First-principles data

Calculations on the band of the Si-O stretch of OH bonded to Si and Zn (one mode per cell) at the reacting site before the step Zn-O-H* + HfCl4 → Zn-O-HfCl3* + HCl (earlier: ZnMe2 binds at O-H and loses Me as CH4, then H2O replaces the grafted group's Me with OH, releasing CH4) on α-cristobalite SiO2(101) with 4.9 single silanols per nm² (1.6 nm² cell) with r²SCAN+rVV10 yield an avg. bond length (stretching bonds) of 1.658 Å and a Cartesian force constant of the bonded pair projected onto the bond axis of 21.8 eV/Å².
Calculations on the band of the Hf-N stretch of NH2 bonded to Hf (the lower in wavenumber of 2 such; one mode per cell) at the reacting site after the step N-HfCl2(NH2)* + NH3 → N-HfCl(NH2)2* + HCl (earlier: HfCl4 binds at N-H and loses Cl as HCl, then NH3 replaces the grafted group's Cl with NH2, releasing HCl) on (0001) face of beta-Si3N4 carrying 6.0 NH2 sites and 6.0 NH sites per nm² (A_cell = 1.5 nm²) with rev-vdW-DF2 (remark: the product may have lower forms) yield an avg. bond length (stretching bonds) of 2.146 Å.